* ZrSnS2TeSe (Pm), 1 + 1 superlattice: HISS+SOC computed band gap 0.00 eV
* FeCoPt2Ni2 (P-6m2), 1 + 1 superlattice: DFT-PBEsol density of states within about 0.4 eV of the Fermi level 0.989 states/eV per atom, spin polarisation near the Fermi level -57.63 %, largest spin moment on one atom 2.878 μB, orbital moment of the most magnetic element 0.045 μB
* SrNiS3 (P63/mmc): MACE-MPA-0 (machine-learned potential) (remark: doubtful: the cell is unstable against strain in DFT) elastic constant C11 90.94 GPa, elastic constant C12 65.15 GPa, elastic constant C13 34.72 GPa, elastic constant C33 82.62 GPa, elastic constant C44 -8.61 GPa
* LaRhPdBiAs (P4/nmm): DFT-PBEsol formation energy -0.84 eV per atom
* tetragonal lead titanate (P4mm): DFT-PBEsol (remark: doubtful: it relaxed to a cell whose proportions differ from the given one's by over 8%) median energy of the optical transitions 5.754 eV
* ZnSiAsP (I212121), 1 + 1 superlattice: DFT-PBEsol hole mass (harmonic mean over directions) 0.226 m_e
* Hf4GaSn (Pbcm), 2 + 2 superlattice: PET-MAD-S 1.6 (machine-learned potential) shear modulus (Hill average) 58.04 GPa, Young's modulus (Hill average) 147.3 GPa, Poisson's ratio (Hill average) 0.269, longitudinal speed of sound in a polycrystal 3.923 km/s, transverse speed of sound in a polycrystal 2.205 km/s, elastic Debye temperature 265.1 K
* TiTaRuNi3 (R3m): BEEF-vdW density of states within about 0.4 eV of the Fermi level 1.245 states/eV per atom